DFT-r2SCAN predicts that tetragonal HgF₂ (mercury difluoride) [I4₁/amd] has a total magnetic moment per atom of 0.00 μ_B/atom.
r²SCAN with spin-orbit coupling predicts that rhombohedral antimony tritelluride has an E_inv (r2SCAN, negative for inverted bands) of -0.36 eV.
r²SCAN+rVV10 gives hexagonal Na₃ThCl₆F [P6₃mc] an atomic volume of 22.5 Å³/atom.
DFT-HSE06 predicts that rhombohedral perovskite praseodymium orthoaluminate (remark: 4f levels left out) has a theoretical Eg of 5.56 eV.
r²SCAN+U gives triclinic NiVO₃ [P1̄] an atomic volume of 9.8 Å³/atom.
DFT-r2SCAN gives Ca5Sb [P63/mmc] a formation energy of -0.30 eV atom⁻¹.
DFT-PBE predicts that La6Os6Cu2Br3 [P3m1] has a formation energy of -0.60 eV atom⁻¹.
r²SCAN+rVV10 gives tetragonal Rb₂HgGePo₄ [I4̄2m] an atomic volume of 37.0 Å³/atom.
DFT-r2SCAN gives Mg5N2S2 [P-3m1] a formation energy of -1.12 eV atom⁻¹.
DFT-r2SCAN gives LuMgAg [P-62m] a total magnetic moment per atom of 0.00 μ_B/atom.
r²SCAN+rVV10 gives rhombohedral InCrSe₃ [R3m] an atomic volume of 22.9 Å³/atom.
r²SCAN+U predicts that tetragonal AgNiF₄ [I4̄m2] has a theoretical min. direct gap of 0.46 eV.